First-principles data

compound & space group & system & theory & remark & result \\
\hline
Cu$_{2}$LaSi & R$\bar{3}$m & - & HSE06 hybrid DFT & - & min. optical phonon freq. at Γ (imag. as negative) 111.1 cm⁻¹ \\
MgBaPH & P6$_{3}$mc & (0001) biaxial strain, ε = -3% & PET-OMAD-S+D3(BJ) (machine-learned potential) & - & min. optical phonon freq. at Γ (imag. as negative) 73.88 cm⁻¹ \\
Zn$_{2}$Cd$_{2}$SSe$_{3}$ & P3m1 & - & r2SCAN meta-GGA & - & min. optical phonon freq. at Γ (imag. as negative) 29.04 cm⁻¹ \\
TiSi3C4 & R3m & at 16 GPa & DFT (PBEsol) & - & min. optical phonon freq. at Γ (imag. as negative) 90.07 cm⁻¹ \\
Zr$_{3}$MgN & Pmmm & at a pressure of 12 GPa & HSE06 hybrid DFT & - & min. optical phonon freq. at Γ (imag. as negative) 151.8 cm⁻¹ \\
Pb$_{5}$Sn$_{3}$O$_{12}$ & P1 & (001) biaxial strain, ε = +0.5% & DFT (PBEsol) & - & min. optical phonon freq. at Γ (imag. as negative) 41.86 cm⁻¹ \\
HfTiAl2 & P4/mmm & +4.5% shear strain between [001] and [110] & DFT (PBEsol) & - & min. optical phonon freq. at Γ (imag. as negative) 203.7 cm⁻¹ \\
AlGaZr & P4/nmm & - & MACE-MPA-0 (machine-learned potential) & - & min. optical phonon freq. at Γ (imag. as negative) 77.78 cm⁻¹ \\
AuKCsP & Ama2 & - & DFT (PBEsol) & - & min. optical phonon freq. at Γ (imag. as negative) 39.64 cm⁻¹ \\
CO2 & P42/mnm & at 4 GPa & rVV10 & - & min. optical phonon freq. at Γ (imag. as negative) 144.2 cm⁻¹ \\
ZnSr$_{2}$Se$_{2}$F$_{2}$ & P$\bar{4}$m2 & - & r2SCAN meta-GGA & - & min. optical phonon freq. at Γ (imag. as negative) 80.18 cm⁻¹ \\
ZnRu$_{2}$W & Fm$\bar{3}$m & - & HSE06 hybrid DFT & - & min. optical phonon freq. at Γ (imag. as negative) 139.0 cm⁻¹ \\
La4Ti3O12 & R-3 & -1.2% biaxial strain in the (11-20) plane & DFT (PBEsol) & - & min. optical phonon freq. at Γ (imag. as negative) 87.10 cm⁻¹; average high-frequency dielectric constant 6.127; long-wavelength index of refraction (isotropic average) 2.475 \\
K3VO4 & Imm2 & - & PET-OMat-S (machine-learned potential) & - & min. optical phonon freq. at Γ (imag. as negative) -133.0 cm⁻¹ \\
PuCs$_{2}$Cl$_{6}$ & P$\bar{3}$m1 & - & r2SCAN meta-GGA & doubtful & min. optical phonon freq. at Γ (imag. as negative) -304.3 cm⁻¹ \\
CH$_{5}$NO$_{2}$ & Pc & at a pressure of 3 GPa & PET-MAD-S 1.6+D3(BJ) (machine-learned potential) & - & min. optical phonon freq. at Γ (imag. as negative) 52.18 cm⁻¹ \\